At the hybrid DFT (HSE06) level, the Zn–Ge complex (Zn_Si–Ge_Si) in diamond cubic elemental silicon (No. 227) (charge -1, spin 1/2, about Cs symmetry, nucleus: Si with 3 Si at 2.33 to 2.36 Å and 1 Zn at 2.35 Å, 3.88 Å from the atom with the most spin, mean of 2 alike) (remark: sensitive to the k-mesh; the isotropic part lacks core polarization) shows an eigenvalue of A(²⁹Si) closest to zero of -6.77 MHz, an intermediate-magnitude principal value of the ²⁹Si hyperfine tensor of -7.25 MHz and a ²⁹Si HF tensor principal value Aii (largest in magnitude) of -19.5 MHz.